First-principles data

At the r2SCAN+rVV10 level, Pt₃GeSe₅ (space group No. 8) shows a cell volume per atom of 20 Å³ per atom.
According to r²SCAN, YGeO₃ (space group No. 2) has a heat of formation of -2.8 eV per atom.
At the r²SCAN level, Ni2Pd3Cu (space group P-3m1) shows a heat of formation of 0.0 eV per atom.
According to r2SCAN+U, LiFe(SO4)F (space group P21/c) has a B0 of 56 GPa.
At the r²SCAN level, PdVSe₄ (palladium vanadium selenide) (space group No. 164) (remark: the magnetic order is undecided) shows a net spin moment of 0.2 μB/atom.
At the r²SCAN level, β-PdBi₂ shows a net spin moment of 0.0 μB/atom.
At the r²SCAN level, Ru₆Si (ruthenium silicide) (space group No. 63) shows a net spin moment of 0.0 μB/atom.
At the HSE06 level, PbGe₂O₆ (space group No. 60) shows a theoretical band gap of 2.2 eV.
At the r2SCAN+U level, GdNi₃O₆ (gadolinium nickel oxide) (space group No. 14) shows a maximum local moment m_max of 6.86 μB, a magnetization of 1.00 T and an energy of the lowest non-ferromagnetic order relative to the ferromagnetic state of 2.2 meV per magnetic atom.
At the G0W0@r2SCAN level, ilmenite-type MgSiO₃ shows a theoretical direct–fundamental quasiparticle gap difference (G₀W₀, electron–hole interaction neglected) of 0.11 eV.
According to r²SCAN, TcMnOs6 (space group P-6m2) has a net spin moment of 0.1 μB/atom.
At the r²SCAN level, In₆B (indium boride) (space group No. 8) shows a cell volume per atom of 26 Å³ per atom.